Computed values

An O atom (bonded to 1 In and 2 Ga; 3.49 Å from the defect) at an O vacancy holding one H (charge -1; as H on metal; the missing O was bonded to 3 Ga; nearest metals Ga at 1.6 Å, In at 2.2 Å, Ga at 2.3 Å, Ga at 2.9 Å and Ga at 3.4 Å) in amorphous In-Ga oxide (In:Ga = 1:2) was studied in LAK on r²SCAN geometries (remark: such values missed their lab check; a learned potential made the glass; metals trap two of the electrons, and in HSE06 such forms are almost never as stable as charge +1), where its quadrupole coupling C_Q of ¹⁷O equals 4.86 MHz. Within HSE06 on r²SCAN geometries, an O atom (bonded to 2 In and 2 Ga; 3.00 Å from the defect) at interstitial H (charge -1; as H on metal; nearest metals In at 1.7 Å, In at 3.0 Å, Ga at 3.1 Å, Ga at 3.3 Å and Ga at 3.6 Å) in amorphous In-Ga-Zn oxide (In:Ga:Zn = 2:3:1) (remark: such values missed their lab check; a learned potential made the glass; usually not the lowest form at this charge) is found to have a quadrupole coupling C_Q of ¹⁷O of -3.33 MHz.